Simulation summary

According to PBE0-D3(BJ), the gas-phase reaction AsPhCl2 → AsCl2 + Ph has an interatomic distance from arsenic to the carbon atom of the leaving ligand in the reactant of 1.937 Å, a sum of Wiberg-Mayer bond orders to the leaving ligand of 0.95, a relaxed force constant of the bond that breaks of 261 N/m, a total Bader charge of the departing ligand in the reactant complex of -0.25 e and an electronic bond dissociation energy without fragment relaxation of 311 kJ/mol.

According to PW6B95-D3(BJ)//ωB97X-D3(BJ), the gas-phase formation of VO(SiH3)Cl2 and SiH3Cl from VOCl3 and Si2H6 by silylation (remark: not checked against measurements) has a singlet TS enthalpy relative to isolated reactants (T = 298 K) of 120.7 kJ/mol.

According to PBE0-D3(BJ), the gas-phase reaction Si(CH2SiMe3)Cl3 → SiCl3 + CH2SiMe3 has an interatomic distance from silicon to the carbon atom of the leaving ligand in the reactant of 1.830 Å, a sum of Wiberg-Mayer bond orders to the leaving ligand of 0.89, a relaxed force constant of the bond that breaks of 312 N/m, a total Bader charge of the departing ligand in the reactant complex of -0.63 e and an electronic bond dissociation energy without fragment relaxation of 438 kJ/mol.

According to LAK on r²SCAN geometries, an In atom (neighbours O at 2.06, 2.10, 2.13, 2.18 and 2.21 Å; nearest metal Zn at 3.09 Å; 2.35 Å from the defect) at an O vacancy (charge +1; the missing O was bonded to 2 In, 1 Ga and 1 Zn; nearest metals Zn at 2.2 Å, In at 2.3 Å, In at 2.3 Å, Ga at 2.5 Å and Zn at 3.3 Å) in amorphous-phase InGaZnO4 (remark: not checked against measurements; a learned potential made the glass; the structure isn't a minimum in HSE06; it may ionize in a larger cell; the isotropic part lacks core polarization; this form is never the stable one in HSE06) has an A_iso(¹¹⁵In) of 97.0 MHz, a ¹¹⁵In hyperfine interaction along the principal axis of weakest coupling of 95.0 MHz, an intermediate-magnitude principal value of the ¹¹⁵In hyperfine tensor of 96.0 MHz and a strongest principal hyperfine coupling to the indium-115 nucleus of 99.0 MHz.

At the r²SCAN+rVV10 level, acetylacetone (enol) adsorbed on TiN(111), with a full layer of O in the places of the next N, and H on one O in three (adsorbed as the whole molecule, 1.08 per square nanometre) (remark: an idealized termination) shows a surface preparation energy (distortion to the adsorption geometry) of 0.07 eV, a distortion energy of the adsorbate, E_dist,ads of 0.03 eV, an adsorbate-surface interaction energy relative to the deformed fragments of -1.14 eV and a non-local van der Waals contribution to the adsorption energy of -0.45 eV.

According to CCSD(T)//PBE0-D3(BJ), the gas-phase reaction Zr(MeCp)Et3 → Zr(MeCp)Et2 + Et (remark: not checked against measurements) has a reaction enthalpy for bond cleavage at 298 K of 264.1 kJ/mol.

According to PBE0-D3(BJ), gaseous AsMe2(OH) has a r(As-C) between the central atom and the ligand of 1.952 Å, a r(As-O) between the central atom and the ligand of 1.810 Å, an IAO atomic charge at the As centre of 0.80 e and a Bader partial charge on the As centre of 1.19 e.

According to r2SCAN, an In atom (with a share of the trapped electrons; neighbours O at 2.04, 2.10 and 2.13 Å; nearest metal Ga at 2.50 Å; 3.95 Å from the defect) at interstitial H (charge -1; as a hydroxyl; nearest metals Ga at 2.5 Å, Ga at 2.5 Å, In at 2.5 Å, In at 2.6 Å and In at 2.7 Å) in amorphous In-Ga oxide (In:Ga = 3:1) (remark: such values missed their lab check, which had only other elements; a learned potential made the glass; metals trap two of the electrons, and in HSE06 such forms are almost never as stable as charge +1) has a nuclear quadrupole interaction constant C_Q(¹¹⁵In) of 356 MHz and an electric-field-gradient (EFG) asymmetry η of 0.70.

At the RPBE on rescaled r²SCAN geometries level, an excess hydrogen atom in a-Ti37Al27C36 (not ZPE-corrected, lowest-energy site of one cell, surrounding Ti atoms at 1.92, 1.94, 1.98 and 2.42 Å) (remark: not checked against measurements; a learned potential made the glass) shows an energy of solution per solute atom at the most favorable site with respect to gas-phase H2 of -0.29 eV.

According to a collision-limit estimate on ωB97M(2)//PBE0-D3(BJ), the gas-phase reaction Mg(vinyl)2 → Mg(vinyl) + vinyl (remark: not checked against measurements) has a log10(k∞,max/s⁻¹) at 200 °C of -14.8, a log10(k∞,max/s⁻¹) at 300 °C of -9.0 and a log10(k∞,max/s⁻¹) at 400 °C of -4.9.

At the HISS level, near-interfacial O-site N in a heterostructure of amorphous Al2O3 on bixbyite-phase In2O3(001) (7.2 Å past interface 1 into the bixbyite In2O3) (remark: one site in one model; shallow levels aren't counted; includes a wider rearrangement of the stack) shows a stable charge state with the Fermi level at the valence band maximum of bixbyite In2O3 of 3 e and a stable defect charge at E_F − E_VBM = E_g in bixbyite In2O3 of -1 e.

At the CCSD(T)//ωB97X-D3(BJ) level, gaseous AlMe(AsH3) (name: (arsine)(methyl)aluminium) (remark: not checked against measurements; more diffuse functions might bind the anion more; the ion is at best metastable) shows an AEA of 0.10 eV and an anion vertical electron detachment energy (VEDE) of 0.32 eV.

According to r2SCAN, moly disilicide [I4/mmm, No. 139] (C11b structure, [100] tension at a constant hydrostatic pressure of 8 GPa, other stress components relaxed, stress and strain relative to the hydrostatic state) (remark: not checked against measurements; approximate; only a few wavevectors were tested) has a soft-phonon-limited theoretical strength (true stress) of 42.6 GPa and a tensile engineering strain at first instability of 14.7 %.

At the ωB97M-V/SMD//B3LYP-D4 level, the aqueous cleavage of the Si-O bond of Si(OCH3)2(CH2CH2CH3)-OCH3 by acid hydrolysis with H3O⁺ (3 further explicit waters, etchant at 1 mol/L, associative path) (remark: this method missed its lab check; probably too high, as the hydronium must stay beside the bond) shows a Gibbs free energy of the reactant complex relative to the separated reactants at 25 °C of 23.4 kJ/mol, a Gibbs energy of activation Δ‡G for TS1 measured from the isolated reactants (formation of the Si-O bond, 25 °C) of 83.1 kJ/mol, a Gibbs free energy of the intermediate (adduct) relative to the separated reactants at 25 °C of 71.1 kJ/mol, a G_rel of transition state 2 (H transfer and Si–O bond rupture, 25 °C, zero at the isolated reactants) of 74.5 kJ/mol and a Gibbs free energy change from the separated reactants to the product complex at 25 °C of 25.5 kJ/mol.

At the r²SCAN ΔSCF on r²SCAN+rVV10 geometries level, a C atom (bonded to 2 O and C) of intact adsorbed acetic acid on fluorinated monoclinic HfO2(-111) with a surface F density of 18.3 × 10¹⁴ cm⁻² (coverage = 0.76/nm2) (remark: not checked against measurements; the surface is metastable, as it has a lower form; a bond of the surface opens; less sure, as electrons probably drifted into a level that the hole pulls down) shows a C 1s binding energy minus that of C bonded to 2 O and C in gaseous AcOH of 1.11 eV and a core-hole screening contribution to the C 1s binding energy shift with respect to C bound to 2 O and another C in gaseous AcOH of -1.49 eV.

At the PBEsol level, ZrO2:Ge in the polar orthorhombic phase at 6.25% cation substitution, the dopants filling adjacent (010) cation planes in turn (σ = 0, Zr30Ge2O64 supercell) (remark: not checked against measurements) shows a K_VRH of 197 GPa and a Hill shear modulus, G_H of 88 GPa.

According to harmonic transition-state theory on optB88-vdW//rev-vdW-DF2, the step from cyclo[CCHCHCHCH]* and O* (initial state) to cyclo[CCCHCHCH]* and OH* (final state) on the Mo(110) facet (remark: the same calculation in rev-vdW-DF2 missed its lab check on barriers) has a log10(k_f/s⁻¹) at 200 °C, per site at unit coverages of 0.7, a log10(k_f/s⁻¹) at 300 °C, per site at unit coverages of 2.9, a log10(k_f/s⁻¹) at 400 °C, per site at unit coverages of 4.4 and a log10 of the site-normalized backward rate constant in s⁻¹ at unit coverages, 300 °C of 8.2.

According to HISS, O_i defect in amorphous In-Ga oxide, cation ratio In:Ga = 1:2 (at a site where it rests at charge 0 as a peroxide ion, with O bonded to Ga at 1.95 Å, In at 2.31 Å, In at 2.54 Å, and O bonded to In at 2.19 Å, In at 2.22 Å, In at 2.49 Å) (remark: a learned potential made the glass; not checked against measurements, and a related check on crystals missed; one site in one model) has a trap depth E_c − E_t (0/2-) of 1.84 eV and a trap level E_t − E_v (0/2-) of 2.04 eV.

According to r²SCAN with half a core hole, an O atom (neighbours Zn at 1.95 Å (which has 4 O), In at 2.06 Å (5 O), In at 2.16 Å (5 O), In at 2.64 Å (6 O)) in non-crystalline In–Ga–Zn oxide with [In]:[Ga]:[Zn] = 2:1:2 (defect-free quenched configuration #4, spectral broadening 1 eV, measured ZnO peak used as the energy calibration standard) (remark: such values missed their lab check; a learned potential made the glass) has an O K-edge absorption onset at a cross section of 0.25 Mb of 531.36 eV, a normalized first moment of the O K-edge XAS spectrum over 528–548 eV of 538.15 eV, a 1st peak energy in O K-XANES (of 3 peaks) of 533.8 eV, an O K-edge XAS peak position (peak 2 of 3) of 538.3 eV and an energy position of peak 3 of 3 in the O K-edge absorption spectrum of 545.3 eV.

According to PBEsol + Boltzmann transport with a constant mean free path, CaPd2Si2 [I4/mmm, No. 139] (structure optimized with r2SCAN) (remark: not checked against measurements) has a Δρ_⊥/ρ_0 (orbital, averaged over three axes, Bλ = 100 T·nm) of 1.3 %, a Δρ_⊥/ρ_0 (orbital, averaged over three axes, Bλ = 1000 T·nm) of 34 %, an ordinary (orbital) longitudinal magnetoresistance averaged over three axes at a field–mean-free-path product of 100 T nm of 0.73 % and an ordinary (orbital) longitudinal magnetoresistance averaged over three axes at a field–mean-free-path product of 1000 T nm of 19 %.

According to HSE06, N_Te in trigonal tellurium has a minimum N–Te interatomic distance in charge state 0 of 1.95 Å, an off-center displacement of N (charge state 0) of 0.87 Å, a minimum N–Te interatomic distance in charge state -1 of 1.98 Å and an off-center displacement of N (charge state -1) of 0.64 Å.

According to a collision-limit estimate on ωB97M(2)//PBE0-D3(BJ), the gas-phase reaction Si(allyl)(NMe2)3 → Si(NMe2)3 + allyl (remark: not checked against measurements) has a log10(k∞,max/s⁻¹) at 200 °C of -15.9, a log10(k∞,max/s⁻¹) at 300 °C of -9.7 and a log10(k∞,max/s⁻¹) at 400 °C of -5.2.

At the r²SCAN+rVV10 level, graphene with an adsorbed Mn_2 cluster (lowest-energy flat-lying configuration) shows a shortest Mn-Mn distance in the cluster of 2.84 Å, a nearest-neighbour distance to surface C of 2.53 Å, a Q_Bader of the cluster of 0.76 e, a sum of the Hirshfeld spin moments of the cluster atoms of 10.5 Bohr magnetons and an E_adh (vs. isolated cluster at its as-adsorbed geometry, positive if bound) of 1.09 eV.

According to transition-state theory on r²SCAN+rVV10, the reaction C2H2(g) → C2H2* (addition to dangling bonds; one C atom bonds to each site) at two top atoms that surface each other across a trough (bare Si and bare Si) on Si(110) with H termination away from the reaction site (in-plane supercell area 1.25 nm²) (remark: this method missed its lab check on barriers) has a log rate (base 10, s⁻¹ per free site) with the gas at 1 Torr as the initial state, at 400 °C of 4.6, a log rate (base 10, s⁻¹ per free site) with the gas at 1 Torr as the initial state, at 600 °C of 4.6, a log rate (base 10, s⁻¹ per free site) with the gas at 1 Torr as the initial state, at 800 °C of 4.6 and a log rate (base 10, s⁻¹ per free site) with the gas at 1 Torr as the initial state, at 1000 °C of 4.6.

At the r²SCAN ΔSCF on r²SCAN+rVV10 geometries level, a Cl atom (in Cl3Si; bonded to Si, and to Zr of the surface; one of 2 alike) of reacted SiCl4 (split into Cl3Si (on O and Zr) and Cl (on Zr)) on bare monoclinic ZrO2(-111) (coverage 0.75 per nm²) (remark: not checked against measurements; other products may be lower) shows a Cl 2p3/2 CLS vs. Si-bonded Cl in gas-phase SiCl4 of -1.12 eV, a ΔBE_initial(Cl 2p3/2) vs. Cl bonded to Si in SiCl4(g) of 0.20 eV and a screening term in ΔE_B(Cl 2p3/2) relative to Si-bound Cl in SiCl4(g) of -1.32 eV.

According to rev-vdW-DF2//r²SCAN+rVV10, the reaction Al* + 3 F* + 2 CH4(g) → Al vacancy + AlF(CH3)2(g) + 2 HF(g) at a top Al atom (originally bonded to 3 O and 3 F) on (0001) surface of fluorinated α-Al2O3, 15.3 F atoms/nm² (1.37 nm² slab cell) (remark: r2SCAN+rVV10 missed its lab check on which materials etch) has an overall energy of reaction per atom etched of 7.64 eV.

At the r2SCAN level, an In atom (with a share of the trapped electrons; neighbours O at 2.18, 2.19, 2.20 and 2.23 Å; nearest metal In at 2.86 Å; 1.82 Å from the defect) at an O vacancy (charge 0; the missing O was bonded to 3 In; nearest metals In at 1.8 Å, In at 1.8 Å, In at 2.5 Å, In at 3.4 Å and In at 3.7 Å) in amorphous-phase In2O3 (remark: a learned potential made the glass) shows a gain ΔN_s in sphere-integrated s-state occupation, referenced to the same atom in the defect-free system of 0.08.

At the r²SCAN+rVV10 level, a short-circuited Pt(111)/wurtzite AlN(0001)/Pt(111) capacitor (thickness 12 cation planes, fcc-Pt strained in plane to the ferroelectric, atomically sharp interfaces, monodomain, plane index increasing along P) (remark: not checked against measurements; an electrode reconstructed) shows a mean cation Bader charge q_Bader in cation plane 1 of 2.40 e, a mean cation Bader charge q_Bader in cation plane 2 of 2.40 e, a mean cation Bader charge q_Bader in cation plane 3 of 2.40 e, a mean cation Bader charge q_Bader in cation plane 4 of 2.40 e, a mean cation Bader charge q_Bader in cation plane 5 of 2.40 e and a mean cation Bader charge q_Bader in cation plane 6 of 2.40 e.

According to RPBE + a Boltzmann size-effect model, Ni2Ga3 [P-3m1, No. 164] (grain-boundary-free, perfectly rough surfaces (p = 0), orientationally averaged) (remark: not checked against measurements; its bulk resistivity comes from a calculation that missed its lab check) has a line resistivity at 295 K (5 nm CD, aspect ratio 1) of 38.6 micro-ohm cm, a line resistivity at 295 K (10 nm CD, aspect ratio 1) of 23.9 micro-ohm cm, a line resistivity at 295 K (20 nm CD, aspect ratio 1) of 16.4 micro-ohm cm and a line resistivity at 295 K (50 nm CD, aspect ratio 1) of 12.0 micro-ohm cm.

According to rev-vdW-DF2 on r²SCAN+rVV10 geometries, an isolated Ru atom on suspended defect-free single-layer 2H-MoS2, strained 2% biaxially in tension (remark: the same calculation in r2SCAN+rVV10 missed its lab check) has an E_sheet + E_free atom − E_sheet+atom at the most stable site of 3.29 eV and a transition-state energy relative to the isolated atom, for passage through the sheet of -1.27 eV.

According to r²SCAN+rVV10, antipolar Pbca Hf0.5Zr0.5O2 co-doped with 6.25% Y and 3.12% Ce on the cation sublattice and charge-compensated by 1.56% vacancies on the O sublattice (unstressed, disorder represented by a single Zr15Hf14Y2CeO63 quasirandom cell) has an ECN of Ce of 6.5, a mean Ce bond length of 2.277 Å, an ECN of O of 3.4 and a mean O bond length of 2.147 Å.

At the r²SCAN+rVV10//rev-vdW-DF2 level, the reaction CH3NC* → CH2NC* + H* on Si-terminated Mo5Si3(110) (remark: the same calculation in rev-vdW-DF2 missed its lab check) shows a reaction barrier measured from the adsorbed reactant of 0.94 eV.